First-principles data

crystal	symmetry	system	theory	remark	result
CaS3	Pmm2	-	PBEsol	doubtful: the k-mesh, or the interpolation on it, may be too coarse	longest distance from Ca to its first shell of neighbours 2.880 Å
CaTiCd4Sb4	P2/m	-2.4% uniaxial strain along [010]	PBEsol	-	longest distance from Ca to its first shell of neighbours 3.883 Å; mean transverse strain 1.066 %
CaMgHfGe2	Cmmm	-1% biaxial strain in the (001) plane	PBEsol	-	longest distance from Ca to its first shell of neighbours 3.250 Å; strain normal to the (001) plane 0.731 %
Ga$_{3}$Ag$_{3}$Ca$_{2}$	Pm	+3% (010) biaxial strain	PBE	-	longest distance from Ca to its first shell of neighbours 3.983 Å; strain normal to the (010) plane -2.240 %
CaCH2O3Cl	C2/m	-1.5% biaxial strain in the (001) plane	r2SCAN	-	longest distance from Ca to its first shell of neighbours 2.478 Å; strain normal to the (001) plane 1.252 %
CaMgAsI	Pmm2	+2% biaxial strain in the (001) plane	PBEsol	-	longest distance from Ca to its first shell of neighbours 3.131 Å; strain normal to the (001) plane -2.912 %
Ca2MgH4P2O10	P-1	-1% biaxial strain in the (001) plane	PBEsol	-	longest distance from Ca to its first shell of neighbours 2.711 Å; strain normal to the (001) plane 0.662 %